r²SCAN gives Si3Ge5O16 (P1) (at 3 GPa) (remark: doubtful) a hole conductivity effective mass (directional harmonic mean) of 3.948 mₑ. MACE-MPA-0 (machine-learned potential) predicts that CuCo5 (Cmmm, No. 65) has a bulk modulus K of 186 GPa. PET-OMat-S (machine-learned potential) gives VIr (Pm-3m, No. 221) a formation energy from the elements of -0.2 eV atom⁻¹. GGA-PBEsol gives Ag2Cu4Al (R3m) an atomic volume of 14 Å^3/atom.